Calculated properties

| crystal | space group | case | theory | remark | result |
|---|---|---|---|---|---|
| rhombohedral Al5Ti2 | R-3m | neutral Al vacancy defect (Vac_Al) (site 3 of 3), 28-atom supercell | optB88-vdW | - | D(E) averaged from about 0.4 eV below to about 0.4 eV above EF 0.682 states/eV per atom |
| orthorhombic Ba2CuO3 | Immm | neutral Ba vacancy defect (Vac_Ba), 30-atom supercell | TPSS | - | D(E) averaged from about 0.4 eV below to about 0.4 eV above EF 0.204 states/eV per atom |
| rhombohedral ordered IrSi0.25Ge0.75 | R3 | - | DFT-PBEsol | - | D(E) averaged from about 0.4 eV below to about 0.4 eV above EF 0.202 states/eV per atom |
| cubic Co3NiSi8 | Pm-3m | Si-site Sn (Sn_Si), 1/16 substitution | DFT-PBE | - | D(E) averaged from about 0.4 eV below to about 0.4 eV above EF 0.255 states/eV per atom |
| trigonal HfNbS4 | P-3m1 | S-site Bi (Bi_S) (next to 3 Nb), with 6.25% bismuth | PBE+D3(BJ) | - | D(E) averaged from about 0.4 eV below to about 0.4 eV above EF 0.353 states/eV per atom |
| trigonal Ge3SiSn2 | P3m1 | Sn-site In (In_Sn) (site 2 of 2), with 12.5% indium | DFT-PBEsol | - | D(E) averaged from about 0.4 eV below to about 0.4 eV above EF 0.130 states/eV per atom |
| tetragonal Cu4RbS3 | P4/mmm | S-site P (P_S) (8-fold site), 1/12 substitution | DFT-PBEsol | - | D(E) averaged from about 0.4 eV below to about 0.4 eV above EF 0.410 states/eV per atom |
| TiTaSi4 | F222 | neutral Si vacancy (14-fold site), 36-atom cell | DFT-r2SCAN | - | D(E) averaged from about 0.4 eV below to about 0.4 eV above EF 0.317 states/eV per atom |
| cubic Al3Ni4Sn | Im-3m | - | DFT-PBEsol | - | D(E) averaged from about 0.4 eV below to about 0.4 eV above EF 0.384 states/eV per atom |
| cubic Cu2Na | Fd-3m | neutral Cu vacancy defect (Vac_Cu), 48-atom supercell | optB88-vdW | - | D(E) averaged from about 0.4 eV below to about 0.4 eV above EF 0.271 states/eV per atom |
| CaMn2Sb2 | P-3m1 | neutral Sb vacancy, under -2.4% of biaxial strain in the (0001) plane (on the ordered crystal's own axes), 30-atom cell | DFT-PBEsol | doubtful | D(E) averaged from about 0.4 eV below to about 0.4 eV above EF 0.470 states/eV per atom; spin polarization near EF 0.86 % |
| orthorhombic O4TiW | Pmma | - | DFT-r2SCAN | - | D(E) averaged from about 0.4 eV below to about 0.4 eV above EF 0.341 states/eV per atom |
| monoclinic ordered TiGe0.5Si1.5 | C2 | Ge-site Cu (Cu_Ge), 1/6 substitution | DFT-PBEsol | - | D(E) averaged from about 0.4 eV below to about 0.4 eV above EF 0.434 states/eV per atom |
| rock-salt AlAs | Fm-3m | Al-site Hg (Hg_Al), 1/16 substitution | r2SCAN+SOC | - | D(E) averaged from about 0.4 eV below to about 0.4 eV above EF 0.351 states/eV per atom |
| hexagonal Se4TaV | P-6m2 | Se-site Sb (Sb_Se) (next to 3 V), 6.25% Sb-doped, under -0.8% (0001) epitaxial strain | PBE+D3(BJ) | - | D(E) averaged from about 0.4 eV below to about 0.4 eV above EF 0.620 states/eV per atom; spin polarization near EF -8.22 %; total magnetization of the cell 3.467 μB; maximum site-projected spin moment 0.857 μB |
| 4Ha-NbSe2 | - | - | GFN1-xTB (tight binding) | - | D(E) averaged from about 0.4 eV below to about 0.4 eV above EF 1.053 states/eV per atom |
| R8 Ge | - | neutral interstitial C (C_i), 32-atom supercell | rev-vdW-DF2 | - | D(E) averaged from about 0.4 eV below to about 0.4 eV above EF 0.206 states/eV per atom |
| cubic H7OZr4 | P-43m | Zr-site Nb (Nb_Zr), 1/8 substitution | DFT-PBE | - | D(E) averaged from about 0.4 eV below to about 0.4 eV above EF 0.348 states/eV per atom |
| orthorhombic Mo2Si4Ta3Zr3 | Amm2 | - | DFT-PBEsol | - | D(E) averaged from about 0.4 eV below to about 0.4 eV above EF 0.644 states/eV per atom |
| WTaS2Se2 | P-6m2 | In substituting for Ta, 1 in 4 | DFT (LDA) | - | D(E) averaged from about 0.4 eV below to about 0.4 eV above EF 0.286 states/eV per atom |
| tetragonal SiTa2 | I4/mcm | neutral Ta vacancy defect (Vac_Ta), 24-atom supercell | DFT-PBE | - | D(E) averaged from about 0.4 eV below to about 0.4 eV above EF 0.561 states/eV per atom |
| rhombohedral C2NbZr | R-3m | - | DFT-r2SCAN | - | D(E) averaged from about 0.4 eV below to about 0.4 eV above EF 0.287 states/eV per atom |
| trigonal C6Ta5Zr | P-3m1 | - | optB88-vdW | - | D(E) averaged from about 0.4 eV below to about 0.4 eV above EF 0.304 states/eV per atom |
| orthorhombic CN3Ta2V2 | Fmm2 | - | DFT-PBEsol | doubtful | D(E) averaged from about 0.4 eV below to about 0.4 eV above EF 0.402 states/eV per atom |
| Pt4SSe3Te4 | P3m1 | As substituting for Te (site 2 of 4), 8.33% As | optB88-vdW | - | D(E) averaged from about 0.4 eV below to about 0.4 eV above EF 0.358 states/eV per atom |
| cubic CdLi2Pb | Fm-3m | Cd-site Au (Au_Cd), 1/8 substitution | DFT-PBE | doubtful | D(E) averaged from about 0.4 eV below to about 0.4 eV above EF 0.295 states/eV per atom |
| hexagonal MoO4Ta | P-6m2 | Mo-site Ga (Ga_Mo), 1/4 substitution | DFT-PBE | doubtful | D(E) averaged from about 0.4 eV below to about 0.4 eV above EF 0.483 states/eV per atom |
| orthorhombic Ir3O8W | Immm | - | DFT-PBE | - | D(E) averaged from about 0.4 eV below to about 0.4 eV above EF 0.449 states/eV per atom |
| hexagonal NbS4W | P-6m2 | neutral W on the Nb site (W_Nb), 24-atom supercell | DFT-r2SCAN | doubtful | D(E) averaged from about 0.4 eV below to about 0.4 eV above EF 0.262 states/eV per atom |
| Ni2AuSn | P4/mmm | - | DFT-r2SCAN | - | D(E) averaged from about 0.4 eV below to about 0.4 eV above EF 0.569 states/eV per atom |
| orthorhombic CoNi4Si10 | Immm | - | PBE+rVV10L | - | D(E) averaged from about 0.4 eV below to about 0.4 eV above EF 0.238 states/eV per atom |
| trigonal ordered Ge1.5Si1.5C | P3m1 | - | LAK | - | D(E) averaged from about 0.4 eV below to about 0.4 eV above EF 0.077 states/eV per atom |